DFT results

1. ZnGaAsS (R3m), +1.5% biaxial strain in the (0001) plane: DFT (PBEsol) strain-induced change in total energy 3.863 meV atom⁻¹, average in-plane stress (tensile positive) 2.264 GPa
2. Bi2In2S5O (P1), -0.75% biaxial strain in the (010) plane: r2SCAN+SOC strain-induced change in total energy 0.755 meV atom⁻¹, average in-plane stress (tensile positive) -0.688 GPa
3. trigonal PtS$_2$Se$_2$Sn (P$\bar{3}$m1), +2% biaxial strain in the (0001) plane: r2SCAN+rVV10 strain-induced change in total energy 8.452 meV atom⁻¹, average in-plane stress (tensile positive) 2.971 GPa
4. Ag2CdVTe4 (I-42m), -1.5% uniaxial strain along [001], other dimensions held: SevenNet-0 (machine-learned potential) strain-induced change in total energy 1.091 meV atom⁻¹, longitudinal stress in uniaxial tension (+) or compression (−) -0.720 GPa
5. orthorhombic AgHS (Aem2), +1.5% biaxial strain in the (100) plane: DFT-LDA (remark: doubtful: it relaxed to a cell whose proportions differ from the given one's by over 8%) strain-induced change in total energy 0.395 meV atom⁻¹, average in-plane stress (tensile positive) 0.233 GPa
6. rhombohedral S$_2$SeTe$_2$Zn$_5$ (R3m), +1.5% uniaxial strain along [1-100]: r2SCAN meta-GGA strain-induced change in total energy 1.291 meV atom⁻¹, longitudinal stress in uniaxial tension (+) or compression (−) 1.164 GPa
7. hexagonal diamond Si, -1.5% biaxial strain in the (0001) plane: rMS-RPBEl strain-induced change in total energy 6.921 meV atom⁻¹, average in-plane stress (tensile positive) -3.691 GPa
8. tetragonal AuGe$_4$Ni$_4$PdRh$_2$ (I4mm), -0.8% biaxial strain in the (001) plane: PET-OMAD-S (machine-learned potential) strain-induced change in total energy 1.492 meV atom⁻¹, average in-plane stress (tensile positive) -2.303 GPa
9. HfZr2Co3Zn3In3 (Imm2), +1% biaxial strain in the (001) plane: DFT (PBEsol) strain-induced change in total energy 0.996 meV atom⁻¹, average in-plane stress (tensile positive) 1.029 GPa
10. tetragonal Br$_2$Cl$_4$Rb$_2$Ti (I4/mmm), +2.4% biaxial strain in the (001) plane, other dimensions held: DFT (PBEsol) strain-induced change in total energy 2.757 meV atom⁻¹, average in-plane stress (tensile positive) 0.605 GPa
11. hexagonal HIOSr (P6$_3$mc), -1% biaxial strain in the (0001) plane: MACE-MPA-0 (machine-learned potential) strain-induced change in total energy 1.051 meV atom⁻¹, average in-plane stress (tensile positive) -0.729 GPa
12. rhombohedral Al$_2$GaLu$_2$N$_5$ (R$\bar{3}$m), -2.4% uniaxial strain along [1-100]: DFT (PBEsol) strain-induced change in total energy 5.901 meV atom⁻¹, longitudinal stress in uniaxial tension (+) or compression (−) -7.726 GPa